{"compound": "trigonal Ca2SCl2", "space_group": "P-3m1, No. 164", "method": "PBEsol+D3(BJ)", "computed band gap [eV]": 3.56}
{"compound": "LaMo2Ga2C", "space_group": "P4/mmm", "method": "DFT-LDA", "computed band gap [eV]": 0.00}
{"compound": "orthorhombic Ti2TaAl9", "space_group": "Fmmm, No. 69", "method": "rev-vdW-DF2", "computed band gap [eV]": 0.00}
{"compound": "tetragonal AuCuGa2Se4", "space_group": "I-4, No. 82", "method": "CAM-B3LYP", "computed band gap [eV]": 3.35}